Simulation summary

## orthorhombic Ga3In2N4Sb in Imm2
DFT (LDA) results
volume: 16.2 Å³/atom

## orthorhombic Sr4SeTeS2 in Cmmm
DFT-r2SCAN results
formation energy: -2.29 eV/atom

## trigonal Cu2Ga3 in P-3m1
r2SCAN+SOC results
density of states within about 0.2 eV of the Fermi level: 0.357 states/eV per atom

## tetragonal BeCN2 in I-4m2
MN15-L results
remark: doubtful
hole mass (harmonic mean over directions): 0.755 m_e

## monoclinic GeSiN2O in Cm
AFQMC results
cohesive energy: 5.458 eV/atom

## monoclinic AgSbTe in C2/c
PET-OMat-S (machine-learned potential) results
bulk modulus: 20 GPa

## half-Heusler CoNbSb in F-43m
DFT-HSE06 results
remark: doubtful: the cells may be in different spin or electronic states, so their differences needn't come from the stated change
density of states within about 0.2 eV of the Fermi level: 0.768 states/eV per atom
mean Fermi velocity: 3.859 10⁵ m/s

## tetragonal niobium digermanide in I4/mmm
DFT-HSE06 results
elastic Debye temperature: 499.2 K

## Mg5CdO6 in Amm2
DFT-PBEsol results
remark: without LO-TO splitting
highest zone-center phonon: 630 cm-1

## hexagonal Y3LiNiCuAl3 in P-6
DFT-HSE06 results
density of states within about 0.2 eV of the Fermi level: 0.607 states/eV per atom

## AlTiTa in P4/nmm
MACE-MPA-0 (machine-learned potential) results
bulk modulus: 130 GPa

## rhombohedral Ag2SnGeBr6 in R3, uniaxial strain ε = -1.5% along [0001]
DD-r2SCANH results
computed band gap: 4.48 eV